DFT results

crystal & case & functional & remark & O 1s binding energy shift without final-state effects, relative to the O average in the defect-free film [eV] & initial-state O 1s core-level binding energy shift relative to the same atom in the defect-free structure [eV] \\
\hline
InGaZnO$_{4}$ quenched into the amorphous state at 3 K ps⁻¹ & O atom (bonded to 2 In and 2 Zn; 2.96 Å from the defect) at interstitial H (charge +1; as a hydroxyl; nearest metals Zn at 2.4 Å, In at 2.6 Å, In at 2.7 Å, In at 2.8 Å and In at 2.8 Å) & r2SCAN & not checked against measurements; a learned potential made the glass; without the cell's charged background, about 0.2 eV higher per unit of positive charge; with the core hole its sign may differ & -0.47 & 0.11 \\